First-principles data

1. Sc2AsSb [P63/mmc], neutral Sb vacancy, 32-atom cell: DFT (r2SCAN) average outward relaxation of the first-neighbor shell around the defect 0.046 Å, displacement d_max of the most displaced host atom 0.046 Å
2. Pd5SnGe [P4/mmm, tetragonal], neutral Sn on the Pd site (12-fold site), calculated in a cell of 28 atoms: DFT (r2SCAN) average outward relaxation of the first-neighbor shell around the defect 0.031 Å, displacement d_max of the most displaced host atom 0.166 Å
3. H8CdCuO4Cl4 [P-1, triclinic], neutral O vacancy (3-fold site), calculated in a cell of 36 atoms: DFT-PBEsol average outward relaxation of the first-neighbor shell around the defect -0.649 Å, displacement d_max of the most displaced host atom 0.910 Å
4. Ba4CaSn3O12 [Im-3m, cubic], neutral Sn vacancy, calculated in a cell of 40 atoms: DFT-PBEsol average outward relaxation of the first-neighbor shell around the defect 0.079 Å, displacement d_max of the most displaced host atom 0.227 Å
5. Mg6VFeO8 [P4/mmm, tetragonal], neutral O vacancy (next to 2 Fe and 4 Mg), calculated in a cell of 32 atoms: DFT (r2SCAN) average outward relaxation of the first-neighbor shell around the defect -0.056 Å, displacement d_max of the most displaced host atom 0.274 Å
6. Zr2AlC [R-3m, rhombohedral], neutral Al vacancy, calculated in a cell of 28 atoms: DFT (r2SCAN) average outward relaxation of the first-neighbor shell around the defect 0.062 Å, displacement d_max of the most displaced host atom 0.127 Å
7. MgAgCu2 [I-4m2, tetragonal], neutral Ag vacancy, calculated in a cell of 32 atoms: DFT (r2SCAN) average outward relaxation of the first-neighbor shell around the defect -0.054 Å, displacement d_max of the most displaced host atom 0.246 Å
8. GaAl5As3Sb3 [Cm], neutral Ga-on-Al antisite (site 2 of 5), 24-atom cell: DFT (r2SCAN) average outward relaxation of the first-neighbor shell around the defect -0.010 Å, displacement d_max of the most displaced host atom 0.019 Å
9. Zr3Nb5C4N4 [P1, triclinic], neutral Zr vacancy (next to 4 C and 2 N), calculated in a cell of 32 atoms: DFT (r2SCAN) average outward relaxation of the first-neighbor shell around the defect 0.059 Å, displacement d_max of the most displaced host atom 0.124 Å
10. Mg2TiRh4In [P4/mmm, tetragonal], neutral Rh vacancy, calculated in a cell of 32 atoms: DFT (r2SCAN) average outward relaxation of the first-neighbor shell around the defect -0.014 Å, displacement d_max of the most displaced host atom 0.099 Å
11. IrIn8O8 [I4/mmm, tetragonal], neutral Ir on the In site (site 1 of 2), calculated in a cell of 34 atoms: DFT (r2SCAN) average outward relaxation of the first-neighbor shell around the defect -0.208 Å, displacement d_max of the most displaced host atom 0.209 Å
12. CaScCuS2Te [Cmcm, orthorhombic], neutral Ca vacancy, calculated in a cell of 36 atoms: DFT (r2SCAN) average outward relaxation of the first-neighbor shell around the defect 0.032 Å, displacement d_max of the most displaced host atom 0.117 Å